Calculated properties

a-In–Ga–Zn–O with cation ratio In:Ga:Zn = 5:1:3, nearest metal to an H on metal at an O vacancy holding one H (charge +1) by LAK on r2SCAN geometries (remark: such values missed their lab check, which had only other elements; a learned potential made the glass; some sites aren't minima in HSE06; some sites include a lasting rearrangement of the glass) → ¹¹⁵In C_Q magnitude (mean of 6 In sites) 236 MHz, unsigned quadrupolar coupling C_Q of the ¹¹⁵In nucleus, lowest value among 6 sites where the species is In 162 MHz, max abs(C_Q) for ¹¹⁵In over 6 sites where that atom is In 281 MHz, 1σ width of the distribution of indium-115 quadrupolar coupling (C_Q) magnitudes over 6 In sites 47 MHz, size of the quadrupole coupling C_Q of ¹¹⁵In (mean over the 3 sites where it's bonded to 4 O and 1 H) 234 MHz, size of the quadrupole coupling C_Q of ¹¹⁵In (mean over the 3 sites where it's bonded to 5 O and 1 H) 238 MHz
amorphous form of In$_{2}$O$_{3}$, metal atom (of those within 4 Å) whose 1s level changes most at an O vacancy (charge +2) by r²SCAN (remark: such values missed their lab check, which had only other elements; a learned potential made the glass; some sites aren't minima in HSE06; some sites include a lasting rearrangement of the glass) → ¹¹⁵In C_Q magnitude (mean of 16 In sites) 265 MHz, unsigned quadrupolar coupling C_Q of the ¹¹⁵In nucleus, lowest value among 16 sites where the species is In 167 MHz, max abs(C_Q) for ¹¹⁵In over 16 sites where that atom is In 382 MHz, 1σ width of the distribution of indium-115 quadrupolar coupling (C_Q) magnitudes over 16 In sites 69 MHz, average absolute ¹¹⁵In quadrupole coupling constant C_Q for the 3 sites where In is bonded to 4 O 277 MHz, average absolute ¹¹⁵In quadrupole coupling constant C_Q for the 13 sites where In is bonded to 5 O 262 MHz
a-In–Ga–Zn–O with cation ratio In:Ga:Zn = 4:2:3, nearest metal to an H on metal at an O vacancy holding one H (charge +1) by LAK on r2SCAN geometries (remark: such values missed their lab check, which had only other elements; a learned potential made the glass) → ¹¹⁵In C_Q magnitude (mean of 7 In sites) 190 MHz, unsigned quadrupolar coupling C_Q of the ¹¹⁵In nucleus, lowest value among 7 sites where the species is In 149 MHz, max abs(C_Q) for ¹¹⁵In over 7 sites where that atom is In 238 MHz, 1σ width of the distribution of indium-115 quadrupolar coupling (C_Q) magnitudes over 7 In sites 38 MHz, size of the quadrupole coupling C_Q of ¹¹⁵In (mean over the 4 sites where it's bonded to 4 O and 1 H) 191 MHz, size of the quadrupole coupling C_Q of ¹¹⁵In (mean over the 3 sites where it's bonded to 5 O and 1 H) 190 MHz
amorphous In-Ga-Zn oxide (In:Ga:Zn = 1:3:2), metal with a share of the trapped electrons at an O vacancy holding one H (charge -1; with two electrons trapped on metals) by r²SCAN (remark: such values missed their lab check, which had only other elements; a learned potential made the glass; some sites may ionize in a larger cell; some sites include a lasting rearrangement of the glass; most sites are probably less stable than at charge +1) → ¹¹⁵In C_Q magnitude (mean of 10 In sites) 339 MHz, unsigned quadrupolar coupling C_Q of the ¹¹⁵In nucleus, lowest value among 10 sites where the species is In 158 MHz, max abs(C_Q) for ¹¹⁵In over 10 sites where that atom is In 522 MHz, 1σ width of the distribution of indium-115 quadrupolar coupling (C_Q) magnitudes over 10 In sites 116 MHz, average absolute ¹¹⁵In quadrupole coupling constant C_Q for the 3 sites where In is bonded to 3 O 407 MHz, average absolute ¹¹⁵In quadrupole coupling constant C_Q for the 7 sites where In is bonded to 4 O 310 MHz
InGaZnO$_{4}$ in a low-density amorphous state at 4.75 g/cm³, nearest metal to an H on metal at interstitial H (charge -1) by r²SCAN (remark: such values missed their lab check, which had only other elements; a learned potential made the glass; some sites aren't minima in HSE06; some sites include a lasting rearrangement of the glass; most sites probably have a lower form) → ¹¹⁵In C_Q magnitude (mean of 10 In sites) 321 MHz, unsigned quadrupolar coupling C_Q of the ¹¹⁵In nucleus, lowest value among 10 sites where the species is In 75 MHz, max abs(C_Q) for ¹¹⁵In over 10 sites where that atom is In 473 MHz, 1σ width of the distribution of indium-115 quadrupolar coupling (C_Q) magnitudes over 10 In sites 145 MHz, size of the quadrupole coupling C_Q of ¹¹⁵In (mean over the 6 sites where it's bonded to 4 O and 1 H) 360 MHz, size of the quadrupole coupling C_Q of ¹¹⁵In (mean over the 3 sites where it's bonded to 5 O and 1 H) 204 MHz
a-In–Ga–Zn–O with cation ratio In:Ga:Zn = 3:1:2, nearest metal to an H on metal at an O vacancy holding one H (charge +1) by LAK on r2SCAN geometries (remark: such values missed their lab check, which had only other elements; a learned potential made the glass; some sites aren't minima in HSE06; some sites include a lasting rearrangement of the glass) → ¹¹⁵In C_Q magnitude (mean of 9 In sites) 203 MHz, unsigned quadrupolar coupling C_Q of the ¹¹⁵In nucleus, lowest value among 9 sites where the species is In 97 MHz, max abs(C_Q) for ¹¹⁵In over 9 sites where that atom is In 288 MHz, 1σ width of the distribution of indium-115 quadrupolar coupling (C_Q) magnitudes over 9 In sites 63 MHz, size of the quadrupole coupling C_Q of ¹¹⁵In (mean over the 6 sites where it's bonded to 4 O and 1 H) 192 MHz, size of the quadrupole coupling C_Q of ¹¹⁵In (mean over the 3 sites where it's bonded to 5 O and 1 H) 226 MHz
amorphous In-Ga-Zn oxide (In:Ga:Zn = 1:1:4), metal with a share of the trapped electrons at interstitial H (charge -1; with two electrons trapped on metals) by LAK on r2SCAN geometries (remark: such values missed their lab check, which had only other elements; a learned potential made the glass; some sites may ionize in a larger cell; some sites aren't minima in HSE06; some sites include a lasting rearrangement of the glass; most sites are probably less stable than at charge +1) → ¹¹⁵In C_Q magnitude (mean of 16 In sites) 310 MHz, unsigned quadrupolar coupling C_Q of the ¹¹⁵In nucleus, lowest value among 16 sites where the species is In 172 MHz, max abs(C_Q) for ¹¹⁵In over 16 sites where that atom is In 485 MHz, 1σ width of the distribution of indium-115 quadrupolar coupling (C_Q) magnitudes over 16 In sites 100 MHz, average absolute ¹¹⁵In quadrupole coupling constant C_Q for the 8 sites where In is bonded to 3 O 338 MHz, average absolute ¹¹⁵In quadrupole coupling constant C_Q for the 7 sites where In is bonded to 4 O 292 MHz
a-In–Ga–Zn–O with cation ratio In:Ga:Zn = 3:1:1, nearest metal to an H on metal at interstitial H (charge -1) by HSE06 on r2SCAN geometries (remark: such values missed their lab check, which had only other elements; a learned potential made the glass; most sites include a lasting rearrangement of the glass; most sites probably have a lower form) → ¹¹⁵In C_Q magnitude (mean of 10 In sites) 300 MHz, unsigned quadrupolar coupling C_Q of the ¹¹⁵In nucleus, lowest value among 10 sites where the species is In 172 MHz, max abs(C_Q) for ¹¹⁵In over 10 sites where that atom is In 452 MHz, 1σ width of the distribution of indium-115 quadrupolar coupling (C_Q) magnitudes over 10 In sites 85 MHz, size of the quadrupole coupling C_Q of ¹¹⁵In (mean over the 3 sites where it's bonded to 4 O and 1 H) 319 MHz, size of the quadrupole coupling C_Q of ¹¹⁵In (mean over the 7 sites where it's bonded to 5 O and 1 H) 293 MHz
amorphous In-Zn-O with In:Zn = 5:1, metal atom (of those within 4 Å) whose 1s level changes most at interstitial H (charge +1) by HSE06 on r2SCAN geometries (remark: such values missed their lab check, which had only other elements; a learned potential made the glass) → ¹¹⁵In C_Q magnitude (mean of 5 In sites) 251 MHz, unsigned quadrupolar coupling C_Q of the ¹¹⁵In nucleus, lowest value among 5 sites where the species is In 138 MHz, max abs(C_Q) for ¹¹⁵In over 5 sites where that atom is In 333 MHz, 1σ width of the distribution of indium-115 quadrupolar coupling (C_Q) magnitudes over 5 In sites 79 MHz
amorphous In-Zn oxide (In:Zn = 1:3), metal with a share of the trapped electrons at interstitial H (charge -1; with two electrons trapped on metals) by HSE06 on r2SCAN geometries (remark: such values missed their lab check, which had only other elements; a learned potential made the glass; most sites may ionize in a larger cell; some sites include a lasting rearrangement of the glass; most sites are probably less stable than at charge +1) → ¹¹⁵In C_Q magnitude (mean of 14 In sites) 236 MHz, unsigned quadrupolar coupling C_Q of the ¹¹⁵In nucleus, lowest value among 14 sites where the species is In 126 MHz, max abs(C_Q) for ¹¹⁵In over 14 sites where that atom is In 419 MHz, 1σ width of the distribution of indium-115 quadrupolar coupling (C_Q) magnitudes over 14 In sites 90 MHz, average absolute ¹¹⁵In quadrupole coupling constant C_Q for the 4 sites where In is bonded to 3 O 329 MHz, average absolute ¹¹⁵In quadrupole coupling constant C_Q for the 8 sites where In is bonded to 4 O 209 MHz
amorphous In-Ga-Zn oxide (In:Ga:Zn = 4:1:1), metal with a share of the trapped electrons at an O vacancy holding one H (charge -1; with two electrons trapped on metals) by LAK on r2SCAN geometries (remark: such values missed their lab check, which had only other elements; a learned potential made the glass; most sites may ionize in a larger cell; some sites aren't minima in HSE06; some sites include a lasting rearrangement of the glass; most sites are probably less stable than at charge +1) → average absolute ¹¹⁵In quadrupole coupling constant C_Q for the 3 sites where In is bonded to 5 O 198 MHz
amorphous In-Zn-O with In:Zn = 1:1, metal with a share of the trapped electrons at an O vacancy (charge 0) by HSE06 on r2SCAN geometries (remark: such values missed their lab check, which had only other elements; a learned potential made the glass; some sites may ionize in a larger cell; some sites aren't minima in HSE06; some sites include a lasting rearrangement of the glass) → ¹¹⁵In C_Q magnitude (mean of 15 In sites) 246 MHz, unsigned quadrupolar coupling C_Q of the ¹¹⁵In nucleus, lowest value among 15 sites where the species is In 116 MHz, max abs(C_Q) for ¹¹⁵In over 15 sites where that atom is In 345 MHz, 1σ width of the distribution of indium-115 quadrupolar coupling (C_Q) magnitudes over 15 In sites 60 MHz, average absolute ¹¹⁵In quadrupole coupling constant C_Q for the 5 sites where In is bonded to 3 O 299 MHz, average absolute ¹¹⁵In quadrupole coupling constant C_Q for the 6 sites where In is bonded to 4 O 236 MHz
amorphous In-Ga-Zn oxide (In:Ga:Zn = 1:1:2), metal atom (of those within 4 Å) whose 1s level changes most at an O vacancy (charge +2) by r²SCAN (remark: such values missed their lab check, which had only other elements; a learned potential made the glass; most sites include a lasting rearrangement of the glass) → ¹¹⁵In C_Q magnitude (mean of 6 In sites) 289 MHz, unsigned quadrupolar coupling C_Q of the ¹¹⁵In nucleus, lowest value among 6 sites where the species is In 176 MHz, max abs(C_Q) for ¹¹⁵In over 6 sites where that atom is In 380 MHz, 1σ width of the distribution of indium-115 quadrupolar coupling (C_Q) magnitudes over 6 In sites 76 MHz
amorphous In-Zn-O with In:Zn = 1:2, metal with a share of the trapped electrons at an O vacancy holding one H (charge -1; with two electrons trapped on metals) by r²SCAN (remark: such values missed their lab check, which had only other elements; a learned potential made the glass; most sites may ionize in a larger cell; most sites are probably less stable than at charge +1) → ¹¹⁵In C_Q magnitude (mean of 7 In sites) 256 MHz, unsigned quadrupolar coupling C_Q of the ¹¹⁵In nucleus, lowest value among 7 sites where the species is In 219 MHz, max abs(C_Q) for ¹¹⁵In over 7 sites where that atom is In 276 MHz, 1σ width of the distribution of indium-115 quadrupolar coupling (C_Q) magnitudes over 7 In sites 21 MHz
a-In–Ga–Zn–O with cation ratio In:Ga:Zn = 2:1:1, nearest metal to an H on metal at an O vacancy holding two H (charge 0) by LAK on r2SCAN geometries (remark: such values missed their lab check, which had only other elements; a learned potential made the glass; some sites include a lasting rearrangement of the glass) → ¹¹⁵In C_Q magnitude (mean of 5 In sites) 238 MHz, unsigned quadrupolar coupling C_Q of the ¹¹⁵In nucleus, lowest value among 5 sites where the species is In 114 MHz, max abs(C_Q) for ¹¹⁵In over 5 sites where that atom is In 332 MHz, 1σ width of the distribution of indium-115 quadrupolar coupling (C_Q) magnitudes over 5 In sites 90 MHz